First-principles data

Compound; Symmetry; Method; ρ_0λ within the basal plane [10⁻¹⁶ Ω m²]; ρλ figure of merit for c-axis transport [10⁻¹⁶ Ω m²]; Isotropic Poisson ratio (VRH); Longitudinal sound speed in the polycrystalline material [km/s]; Aggregate shear-wave velocity V_S [km/s]; Θ_D (elastic) [K]
tetragonal GaIrZr4; I422, no. 97; DFT (PBEsol); 34.43; 9.236; 0.367; 4.596; 2.106; 262.8